crystal & system & method & remark & log k (base 10, k in s⁻¹) for the surface reaction from the adsorbed state at 250 °C \\
\hline
clean TiN(100) & reaction Ru(dmbd)(CO)3 → Ru(CO)3* + dmbd* (Ru(dmbd)(CO)3 = tricarbonyl(2,3-dimethylbutadiene)ruthenium) at a full inhibitor layer of butanal (bound by butanal → C4H7O* + ½ H2; 5.6 per nm²), less one molecule per cell,, supercell area 1.78 nm², p$_{gas}$ = 10 Pa & transition-state theory on optB88-vdW//r2SCAN+rVV10 & not checked against measurements; from a constrained structure, not a true saddle; its electronic state is in doubt; the inhibitors move aside, over an unknown barrier; with estimated vibrations & -27.9 \\